Calculated properties

We ran r²SCAN+U on Gd2MnSbO7 in No. 74 and found that its number of electrons in occupied 5d states per Gd atom is 1.1, its normalized first moment of the occupied Gd 5d projected density of states about the VBM is -4.26 eV, its number of electrons in occupied 4f states per Gd atom is 7.1, its normalized first moment of the occupied Gd 4f projected density of states about the VBM is -3.98 eV, its number of electrons in occupied 3d states per Mn atom is 4.9 and its normalized first moment of the occupied Mn 3d projected density of states about the VBM is -3.93 eV.